- diamond cubic elemental silicon, Si-Sn pair (Si_i–Sn_Si), charge +1, spin 1/2, about Cs symmetry, nucleus: Si with 4 Si at 2.35 to 2.36 Å, 4.5 Å from the atom with the most spin, mean of 2 alike: DFT-HSE06 (remark: this charge is never the stable one; the isotropic part lacks core polarization) ²⁹Si HFC A_xx (principal value of smallest magnitude) -63.7 MHz, intermediate-magnitude principal value of the ²⁹Si hyperfine tensor -64.0 MHz, largest-magnitude principal value of the ²⁹Si hyperfine tensor -71.1 MHz
- 4H-carborundum, substitutional Cr on the Si site, 4H polytype, charge -2, spin 2, on the quasi-cubic site of Si, about C3v symmetry, nucleus: Si with 4 C at 1.83 to 1.92 Å, 3.09 Å from the atom with the most spin, mean of 3 alike: DFT-HSE06 (remark: the isotropic part lacks core polarization) ²⁹Si HFC A_xx (principal value of smallest magnitude) -8.93 MHz, intermediate-magnitude principal value of the ²⁹Si hyperfine tensor -9.16 MHz, largest-magnitude principal value of the ²⁹Si hyperfine tensor -10.4 MHz
- beta-trisilicon tetranitride, substitutional P on the Si site, charge -2, spin 1/2, about C1 symmetry, nucleus: Si with 4 N at 1.72 to 1.74 Å, 5.18 Å from the atom with the most spin: DFT-HSE06 (remark: this charge is never the stable one; the isotropic part lacks core polarization) ²⁹Si HFC A_xx (principal value of smallest magnitude) -4.51 MHz, intermediate-magnitude principal value of the ²⁹Si hyperfine tensor -4.60 MHz, largest-magnitude principal value of the ²⁹Si hyperfine tensor -5.48 MHz
- alpha-quartz silicon(IV) oxide (space group P3221), interstitial O, charge +1, spin 1/2, about C1 symmetry, nucleus: Si with 4 O at 1.58 to 1.77 Å, 2.65 Å from the atom with the most spin: DFT-HSE06 (remark: the isotropic part lacks core polarization) ²⁹Si HFC A_xx (principal value of smallest magnitude) 11.2 MHz, intermediate-magnitude principal value of the ²⁹Si hyperfine tensor 12.9 MHz, largest-magnitude principal value of the ²⁹Si hyperfine tensor 13.6 MHz
- hafnon (hafnium(IV) silicate), missing Hf atom, charge +2, spin 1, about C2 symmetry, nucleus: Si with 4 O at 1.57 to 1.72 Å, 3.37 Å from the atom with the most spin, mean of 2 alike: DFT-HSE06 (remark: the state is in doubt; the isotropic part lacks core polarization) ²⁹Si HFC A_xx (principal value of smallest magnitude) -0.08 MHz, intermediate-magnitude principal value of the ²⁹Si hyperfine tensor 0.52 MHz, largest-magnitude principal value of the ²⁹Si hyperfine tensor 0.60 MHz
- sinoite (disilicon dinitride oxide), missing N atom, charge 0, spin 1/2, about C1 symmetry, nucleus: Si with 1 O at 1.65 Å and 2 N at 1.77 Å, 2.77 Å from the atom with the most spin: DFT-HSE06 (remark: a lower, rearranged state exists; the state is in doubt; the isotropic part lacks core polarization) ²⁹Si HFC A_xx (principal value of smallest magnitude) 40.9 MHz, intermediate-magnitude principal value of the ²⁹Si hyperfine tensor 63.0 MHz, largest-magnitude principal value of the ²⁹Si hyperfine tensor 70.5 MHz
- zinc-blende Si0.5Ge0.5 (space group F-43m), F-vacancy pair (F_i–V_Ge), an ordered alloy, charge -1, spin 1, about Cs symmetry, nucleus: Si with 4 Ge at 2.40 Å, 6.09 Å from the atom with the most spin, mean of 2 alike: DFT-HSE06 (remark: the isotropic part lacks core polarization) ²⁹Si HFC A_xx (principal value of smallest magnitude) -5.98 MHz, intermediate-magnitude principal value of the ²⁹Si hyperfine tensor -6.25 MHz, largest-magnitude principal value of the ²⁹Si hyperfine tensor -8.62 MHz